Relaxed structures from a DFT study of interstitial Ni in MgZnO2 (Pmc21)

They can include metastable forms and reference structures, such as a clean host or a free molecule. Learned potentials proposed many of the starting structures, and made any amorphous part.

A periodic cell (Mg16NiO32Zn16), relaxed in DD-RSH-CAM with forces of up to 0.14 eV/Å left:
65
Lattice="-6.5291 5.614 5.1527 -6.5291 5.614 -5.1527 -6.5291 -5.614 5.1527" pbc="T T T"
Mg -6.405 4.745 -2.772
O -8.046 3.816 -2.291
O -4.91 3.763 -2
O -9.803 6.509 -1.954
Zn -7.67 3.999 -0.434
Mg -9.871 0.797 -0.056
Zn -11.449 9.302 -0.067
Mg -6.569 0.902 0.023
Mg -3.282 0.974 0.029
Zn -4.808 3.72 -0.01
Zn -11.55 3.755 -0.042
Mg -13.069 6.533 0.028
Mg -9.841 6.553 0.026
O -13.029 10.341 0.469
O -11.448 1.832 0.577
O -4.936 1.844 0.59
O -13.132 4.679 0.628
O -6.324 4.821 0.596
O -11.467 7.472 0.599
O -8.248 1.53 0.726
Ni -9.256 3.115 0.782
O -10.088 4.8 0.784
Mg -9.79 -0.965 2.563
Mg -6.547 -0.96 2.563
Mg -3.27 -0.954 2.551
Zn -4.913 1.839 2.582
Zn -14.7 1.851 2.593
Zn -11.415 1.884 2.582
Mg -13.081 4.651 2.59
Mg -6.553 4.659 2.558
Zn -14.705 7.458 2.557
Zn -11.458 7.485 2.583
Zn -8.163 1.81 2.704
Mg -9.851 4.723 2.727
O -4.91 -1.859 3.137
O -4.912 3.731 3.115
O -16.335 6.489 3.143
O -8.167 -1.868 3.154
O -13.053 0.914 3.174
O -9.837 0.879 3.225
O -6.513 0.879 3.225
O -14.708 3.736 3.174
O -11.469 3.745 3.212
O -8.185 3.753 3.194
O -13.083 6.524 3.201
O -9.815 6.595 3.234
Mg -6.558 -4.64 5.093
Zn -8.175 -1.895 5.141
Mg -13.013 1.044 5.142
Mg -9.809 0.929 5.177
Zn -14.708 3.722 5.158
Zn -8.166 3.74 5.194
Zn -11.429 3.752 5.183
O -14.706 1.828 5.723
O -8.171 1.836 5.721
O -9.809 4.722 5.737
O -8.171 -3.768 5.754
O -9.761 -0.937 5.756
O -11.395 1.889 5.756
O -16.374 4.595 5.752
O -13.072 4.655 5.762
Mg -9.801 -0.991 7.702
Zn -14.713 1.867 7.71
Zn -11.43 1.86 7.727
O -13.077 0.927 8.298

A periodic cell (Mg16NiO32Zn16, charge +2, net moment 2 μB), relaxed in DD-RSH-CAM:
65
Lattice="-6.5291 5.614 5.1527 -6.5291 5.614 -5.1527 -6.5291 -5.614 5.1527" pbc="T T T"
Mg -6.579 4.675 -2.57
Mg -9.831 4.958 -2.388
O -8.308 3.717 -2.095
O -4.946 3.763 -1.998
O -9.832 6.744 -1.885
Mg -3.303 0.926 0.025
Mg -9.831 0.974 -0.038
Zn -4.926 3.727 -0.011
Zn -11.461 3.769 -0.022
Zn -8.2 3.768 -0.021
Zn -11.465 9.398 -0.012
Mg -6.522 0.936 0.063
Mg -9.831 6.673 0.066
O -11.478 1.877 0.504
O -8.185 1.876 0.504
O -9.831 4.744 0.512
O -4.911 1.854 0.619
O -13.092 4.714 0.554
O -6.57 4.714 0.555
O -11.505 7.518 0.608
O -13.107 10.308 0.627
Mg -9.831 -0.961 2.53
Zn -11.46 1.844 2.51
Zn -8.199 1.843 2.511
Mg -13.056 4.647 2.524
Mg -6.607 4.646 2.524
Mg -9.831 4.664 2.503
Mg -6.556 -0.941 2.581
Zn -14.704 1.97 2.596
Zn -4.959 1.971 2.597
Zn -11.402 7.501 2.588
Zn -14.483 7.375 2.76
O -4.826 -1.897 3.057
O -9.831 0.911 3.116
O -11.44 3.727 3.11
O -8.223 3.726 3.11
O -16.362 6.687 3.076
O -8.188 -1.853 3.155
O -13.096 0.944 3.18
O -6.564 0.941 3.18
O -14.711 3.85 3.15
O -4.95 3.852 3.15
O -12.952 6.46 3.247
O -9.832 6.488 3.206
Mg -9.831 0.857 5.046
Zn -8.207 -1.887 5.142
Mg -13.072 0.983 5.149
Mg -6.589 0.984 5.149
Zn -14.729 3.784 5.141
Zn -11.543 3.797 5.051
Zn -8.119 3.795 5.051
Mg -6.61 -4.678 5.215
O -9.831 -0.932 5.74
O -16.361 4.73 5.714
O -8.222 -3.761 5.771
O -14.686 1.903 5.759
O -11.356 1.913 5.824
O -8.306 1.912 5.824
O -13.086 4.693 5.779
O -9.831 4.593 5.874
Ni -9.83 2.805 6.888
Mg -9.831 -0.896 7.7
Zn -14.79 1.887 7.739
Zn -11.711 1.761 7.912
O -13.241 0.845 8.4

A periodic cell (Mg16NiO32Zn16, charge +1, atomic moments summing to 1 μB), relaxed in r2SCAN:
65
Lattice="-6.5291 5.614 5.1527 -6.5291 5.614 -5.1527 -6.5291 -5.614 5.1527" pbc="T T T"
Mg -6.498 4.674 -2.632
O -8.144 3.75 -2.067
O -4.927 3.741 -1.971
O -9.808 6.51 -1.948
Zn -7.872 3.759 -0.187
Mg -9.805 0.724 -0.104
Zn -11.685 3.809 -0.144
Mg -6.544 0.924 0.022
Mg -13.054 0.951 0.015
Zn -4.869 3.712 0
Mg -9.817 6.604 0.022
Zn -11.448 9.306 0.003
Mg -3.274 0.991 0.075
O -11.348 1.809 0.583
O -8.242 1.77 0.594
O -4.94 1.853 0.629
O -13.14 4.71 0.647
O -6.479 4.701 0.646
O -11.466 7.45 0.614
O -13.045 10.313 0.577
O -9.888 4.817 0.776
Ni -9.757 3.01 0.866
Mg -6.578 -0.947 2.537
Mg -9.808 -0.99 2.605
Mg -3.277 -0.957 2.562
Zn -4.923 1.847 2.613
Zn -14.696 1.851 2.615
Mg -13.083 4.655 2.622
Mg -6.533 4.655 2.625
Zn -14.709 7.442 2.556
Zn -11.447 7.472 2.598
Zn -11.422 1.862 2.654
Zn -8.193 1.864 2.674
Mg -9.821 4.741 2.787
O -4.931 -1.858 3.111
O -16.337 6.472 3.118
O -8.16 -1.873 3.18
O -13.058 0.902 3.19
O -9.81 0.876 3.22
O -6.557 0.9 3.196
O -14.709 3.73 3.183
O -11.46 3.748 3.214
O -4.906 3.728 3.179
O -8.168 3.76 3.205
O -13.087 6.535 3.212
O -9.804 6.612 3.271
Zn -8.205 -1.898 5.153
Mg -9.81 0.933 5.186
Mg -13.049 0.954 5.163
Mg -6.567 0.96 5.167
Zn -14.69 3.679 5.159
Zn -11.444 3.738 5.198
Zn -8.165 3.751 5.194
O -9.805 -0.945 5.75
O -11.432 1.858 5.749
O -8.188 1.867 5.739
O -13.092 4.677 5.744
O -9.806 4.709 5.747
O -8.139 -3.757 5.783
O -14.686 1.816 5.763
O -16.333 4.576 5.792
Mg -9.808 -1.024 7.697
Zn -11.436 1.844 7.721
Zn -14.692 1.86 7.748
O -13.055 0.923 8.358
